Computed values

When Ir_6 on clean β-Si3N4(0001) (most stable 3D or vertical isomer) is calculated with r2SCAN+rVV10 (remark: the surface is metastable, as it has a lower form), the r_min(Ir-Ir) within the cluster is 2.34 Å, the minimum distance to surface N atoms is 1.93 Å, the net Bader charge of the cluster is -0.93 e, the cluster-projected net spin moment, Hirshfeld scheme is 1.9 μB and the cluster–support adhesion energy, E_adh (gas-phase cluster fixed in the adsorbed geometry as reference, positive for binding) is 18.42 eV.

When Ir_2 cluster on the bare TiN(111) surface with Ti as the outermost layer (energetically best arrangement flat on the substrate) is calculated with DFT-PBEsol (remark: includes a change of the slab's own moment; the slab's magnetism may be an artefact), the r_min(Ir-Ir) within the cluster is 2.91 Å, the minimum distance to surface Ti atoms is 2.38 Å, the net Bader charge of the cluster is -2.25 e, the cluster-projected net spin moment, Hirshfeld scheme is 0.0 μB and the cluster–support adhesion energy, E_adh (gas-phase cluster fixed in the adsorbed geometry as reference, positive for binding) is 14.61 eV.

We ran r2SCAN+rVV10 on Ir3/H-Si(110), with one H on every top Si atom (best structure found, including reacted configurations) (remark: it reacts with the surface, and a lower structure may well be missing) and found that its r_min(Ir-Ir) within the cluster is 2.87 Å, its minimum distance to surface H atoms is 1.60 Å, its cluster-projected net spin moment, Hirshfeld scheme is 0.3 μB and its cluster–support adhesion energy, E_adh (gas-phase cluster fixed in the adsorbed geometry as reference, positive for binding) is 14.43 eV.

We ran DFT-PBEsol on a 2-atom Ir cluster on bare RuAl(110) (lowest flat-lying form) and found that its r_min(Ir-Ir) within the cluster is 2.48 Å, its minimum distance to surface Al atoms is 2.38 Å, its net Bader charge of the cluster is -1.19 e, its cluster-projected net spin moment, Hirshfeld scheme is 0.0 μB and its cluster–support adhesion energy, E_adh (gas-phase cluster fixed in the adsorbed geometry as reference, positive for binding) is 10.06 eV.

We ran r2SCAN+rVV10 on iridium cluster (n = 2) on a graphene support (most stable 3D or vertical isomer) and found that its r_min(Ir-Ir) within the cluster is 2.21 Å, its minimum distance to surface C atoms is 2.32 Å, its net Bader charge of the cluster is 0.06 e, its cluster-projected net spin moment, Hirshfeld scheme is 0.0 μB and its cluster–support adhesion energy, E_adh (gas-phase cluster fixed in the adsorbed geometry as reference, positive for binding) is 1.43 eV.

When a supported Ir4 cluster on low-cristobalite SiO2(101) covered with OSiMe3 at 2.4 groups/nm² and OH at 2.4 groups/nm² (most stable 3D or vertical isomer) is calculated with r2SCAN+rVV10 (remark: may include a change of the surface itself; an atom lies within the surface), the r_min(Ir-Ir) within the cluster is 2.45 Å, the minimum distance to surface H atoms is 1.84 Å, the net Bader charge of the cluster is -0.06 e, the cluster-projected net spin moment, Hirshfeld scheme is 0.1 μB and the cluster–support adhesion energy, E_adh (gas-phase cluster fixed in the adsorbed geometry as reference, positive for binding) is 3.32 eV.

We ran r2SCAN+rVV10 on a 3-atom Ir cluster on monolayer WS2 (lowest heaped or upright form) and found that its r_min(Ir-Ir) within the cluster is 2.42 Å, its minimum distance to surface S atoms is 2.19 Å, its net Bader charge of the cluster is 0.20 e, its cluster-projected net spin moment, Hirshfeld scheme is 2.5 μB and its cluster–support adhesion energy, E_adh (gas-phase cluster fixed in the adsorbed geometry as reference, positive for binding) is 4.34 eV.

When iridium cluster containing 6 atoms, supported on platinum(111) (most stable 3D or vertical isomer) is calculated with r2SCAN+rVV10, the r_min(Ir-Ir) within the cluster is 2.44 Å, the minimum distance to surface Pt atoms is 2.56 Å, the net Bader charge of the cluster is 0.51 e, the cluster-projected net spin moment, Hirshfeld scheme is 4.5 μB and the cluster–support adhesion energy, E_adh (gas-phase cluster fixed in the adsorbed geometry as reference, positive for binding) is 14.75 eV.

When a 3-atom Ir cluster on bare GaN(10-10) (lowest flat-lying form) is calculated with r2SCAN+rVV10, the r_min(Ir-Ir) within the cluster is 2.40 Å, the minimum distance to surface N atoms is 2.01 Å, the net Bader charge of the cluster is -0.13 e, the cluster-projected net spin moment, Hirshfeld scheme is 2.6 μB and the cluster–support adhesion energy, E_adh (gas-phase cluster fixed in the adsorbed geometry as reference, positive for binding) is 8.38 eV.

When a 5-atom Ir cluster on monolayer h-BN (lowest heaped or upright form) is calculated with r2SCAN+rVV10, the r_min(Ir-Ir) within the cluster is 2.33 Å, the minimum distance to surface B atoms is 2.17 Å, the net Bader charge of the cluster is 0.00 e, the cluster-projected net spin moment, Hirshfeld scheme is 4.8 μB and the cluster–support adhesion energy, E_adh (gas-phase cluster fixed in the adsorbed geometry as reference, positive for binding) is 2.66 eV.

We ran r2SCAN+rVV10 on a 2-atom Ir cluster on Mo(110) (lowest heaped or upright form) and found that its r_min(Ir-Ir) within the cluster is 2.30 Å, its minimum distance to surface Mo atoms is 2.44 Å, its net Bader charge of the cluster is -0.95 e, its cluster-projected net spin moment, Hirshfeld scheme is 1.5 μB and its cluster–support adhesion energy, E_adh (gas-phase cluster fixed in the adsorbed geometry as reference, positive for binding) is 6.66 eV.

We ran r2SCAN+rVV10 on a 6-atom Ir cluster on bare ZrN(100) (lowest flat-lying form) (remark: the flat form isn't level) and found that its r_min(Ir-Ir) within the cluster is 2.52 Å, its minimum distance to surface N atoms is 1.96 Å, its net Bader charge of the cluster is -3.59 e, its cluster-projected net spin moment, Hirshfeld scheme is 1.3 μB and its cluster–support adhesion energy, E_adh (gas-phase cluster fixed in the adsorbed geometry as reference, positive for binding) is 18.51 eV.

We ran DFT-PBEsol on iridium cluster containing 4 atoms, supported on rhodium(111) (most stable 3D or vertical isomer) and found that its r_min(Ir-Ir) within the cluster is 2.43 Å, its minimum distance to surface Rh atoms is 2.49 Å, its net Bader charge of the cluster is -0.11 e, its cluster-projected net spin moment, Hirshfeld scheme is 0.0 μB and its cluster–support adhesion energy, E_adh (gas-phase cluster fixed in the adsorbed geometry as reference, positive for binding) is 12.29 eV.